Computed values

orthorhombic AlPd in No. 59 | HSE06 (remark: doubtful: it relaxed to a cell whose proportions differ from the given one's by over 8%) | density of states within about 0.2 eV of the Fermi energy 0.330 states/eV per atom | average band velocity magnitude at EF 8.412 10⁵ m/s
TiWGe in P4/nmm | mBEEF | density of states within about 0.2 eV of the Fermi energy 0.643 states/eV per atom
AuIn2 in Fm-3m | LDA | density of states within about 0.2 eV of the Fermi energy 0.336 states/eV per atom | average band velocity magnitude at EF 11.62 10⁵ m/s
tetragonal SnTi in No. 139 | rev-vdW-DF2 | density of states within about 0.2 eV of the Fermi energy 0.985 states/eV per atom | average band velocity magnitude at EF 3.105 10⁵ m/s
cubic VTi in No. 221 | PBEsol+SOC (remark: not the ground state; doubtful) | density of states within about 0.2 eV of the Fermi energy 2.204 states/eV per atom
tetragonal Cu6MoTi in No. 123 | BLYP | density of states within about 0.2 eV of the Fermi energy 0.560 states/eV per atom
tetragonal MoTiN in No. 129 | LDA | density of states within about 0.2 eV of the Fermi energy 0.602 states/eV per atom
rhombohedral GaAsTe2 in No. 166 | PBEsol | density of states within about 0.2 eV of the Fermi energy 0.196 states/eV per atom | average band velocity magnitude at EF 5.399 10⁵ m/s | Hill-averaged shear modulus GH 34.28 GPa | Young's modulus (Voigt–Reuss–Hill average) 83.32 GPa | elastic stiffness coefficient c11 93.97 GPa | elastic stiffness coefficient c12 18.38 GPa
orthorhombic NiAuLaCa in No. 38, in the CaLaIrNi lattice | LDA | density of states within about 0.2 eV of the Fermi energy 0.709 states/eV per atom | average band velocity magnitude at EF 3.581 10⁵ m/s
tetragonal Sn2W in No. 140 | OFR2 | density of states within about 0.2 eV of the Fermi energy 0.451 states/eV per atom
D022 Al3Nb in No. 139, -1.5% strain along [100], no Poisson relaxation | HSE06 | density of states within about 0.2 eV of the Fermi energy 0.112 states/eV per atom | strain energy Es 3.021 meV per atom | σ_uniaxial (tensile > 0) -4.175 GPa
CaPtSiGe2 in I4mm | PBEsol+SOC | density of states within about 0.2 eV of the Fermi energy 0.311 states/eV per atom
Ti2NbSi2 in P4/mbm, +3% uniaxial strain along [110] | rev-vdW-DF2 | density of states within about 0.2 eV of the Fermi energy 0.486 states/eV per atom | strain energy Es 10.82 meV per atom | σ_uniaxial (tensile > 0) 7.397 GPa
tetragonal GaCo2Sc3 in No. 123, -3.6% strain along [001], no Poisson relaxation | WC | density of states within about 0.2 eV of the Fermi energy 0.493 states/eV per atom | spin polarization around the Fermi energy 26.39 % | largest local magnetic moment (spin contribution) 0.606 μ_B
Heusler FeCo2Ge in Fm-3m, +0.8% uniaxial strain along [111] | PBEsol | density of states within about 0.2 eV of the Fermi energy 1.175 states/eV per atom | average band velocity magnitude at EF 2.100 10⁵ m/s | spin polarization around the Fermi energy -67.77 % | largest local magnetic moment (spin contribution) 2.801 μ_B | strain energy Es 0.638 meV per atom | σ_uniaxial (tensile > 0) 2.386 GPa
hexagonal OsZrGe in No. 189 | PBEsol | density of states within about 0.2 eV of the Fermi energy 0.455 states/eV per atom
orthorhombic Mo3NbTaTi in No. 35 | PBEsol | density of states within about 0.2 eV of the Fermi energy 0.923 states/eV per atom | Hill-averaged shear modulus GH 70.54 GPa | Young's modulus (Voigt–Reuss–Hill average) 191.0 GPa | intraband plasma frequency ωp (isotropic average) 6.739 eV | product of resistivity and electron mean free path, averaged over directions 7.024 10⁻¹⁶ Ω m² | Poisson's ratio (Voigt–Reuss–Hill average) 0.354
Mg2ScPd2 in C2/m | r2SCAN | density of states within about 0.2 eV of the Fermi energy 0.461 states/eV per atom
TiAlSi in Cmcm | HSE06 | density of states within about 0.2 eV of the Fermi energy 0.284 states/eV per atom
tetragonal Zn2Rh2CaB in No. 123 | vdW-DF-cx | density of states within about 0.2 eV of the Fermi energy 0.366 states/eV per atom
Mg5TiSn2 in C222, on the lattice of Mg5TiAl2 | HSE06 | density of states within about 0.2 eV of the Fermi energy 0.356 states/eV per atom | spin polarization around the Fermi energy -8.19 % | largest local magnetic moment (spin contribution) 1.458 μ_B
cubic PbNiPtCd in No. 216 | LAK | density of states within about 0.2 eV of the Fermi energy 0.579 states/eV per atom | average band velocity magnitude at EF 5.085 10⁵ m/s
orthorhombic SnCGeSi5 in No. 25, sheared by +6.75% between the [001] and [010] axes | GFN1-xTB (tight binding) | density of states within about 0.2 eV of the Fermi energy 0.105 states/eV per atom | strain energy Es 13.37 meV per atom | shearing stress (τ) 3.100 GPa
CrCu8 in I4/mmm | AM05 | density of states within about 0.2 eV of the Fermi energy 0.401 states/eV per atom | spin polarization around the Fermi energy -2.02 % | largest local magnetic moment (spin contribution) 3.230 μ_B
orthorhombic HgTi in No. 51, in the TiAu lattice | r2SCAN | density of states within about 0.2 eV of the Fermi energy 1.070 states/eV per atom | average band velocity magnitude at EF 2.378 10⁵ m/s
ScHfGa6 in P4/mmm | HSE06 (remark: doubtful) | density of states within about 0.2 eV of the Fermi energy 0.176 states/eV per atom
Pt2AuCu in P4mm | PBEsol | density of states within about 0.2 eV of the Fermi energy 0.889 states/eV per atom | average band velocity magnitude at EF 4.013 10⁵ m/s | Hill-averaged shear modulus GH 64.77 GPa | Young's modulus (Voigt–Reuss–Hill average) 177.3 GPa | elastic stiffness coefficient c11 356.5 GPa | elastic stiffness coefficient c12 145.4 GPa
tetragonal ZnIrBa2N in No. 123, -1% axial strain in the [110] direction | N12 | density of states within about 0.2 eV of the Fermi energy 0.467 states/eV per atom | strain energy Es 0.182 meV per atom | σ_uniaxial (tensile > 0) -0.188 GPa
LaNiRuGe2 in I-4m2 | HSE06 | density of states within about 0.2 eV of the Fermi energy 0.301 states/eV per atom | Hill-averaged shear modulus GH 77.26 GPa | Young's modulus (Voigt–Reuss–Hill average) 191.7 GPa | elastic stiffness coefficient c11 229.6 GPa | elastic stiffness coefficient c12 88.30 GPa | elastic stiffness coefficient c13 83.52 GPa
YLaInSn in F-43m, on the lattice of CaLaInSn | LAK | density of states within about 0.2 eV of the Fermi energy 0.768 states/eV per atom | average band velocity magnitude at EF 4.364 10⁵ m/s
MgIr2Ga in P4/mmm | PBEsol | density of states within about 0.2 eV of the Fermi energy 0.288 states/eV per atom | Hill-averaged shear modulus GH 105.5 GPa | Young's modulus (Voigt–Reuss–Hill average) 270.5 GPa | elastic stiffness coefficient c11 357.1 GPa | elastic stiffness coefficient c12 113.0 GPa | elastic stiffness coefficient c13 151.2 GPa
tetragonal RuHfY4 in No. 123 | LDA | density of states within about 0.2 eV of the Fermi energy 1.183 states/eV per atom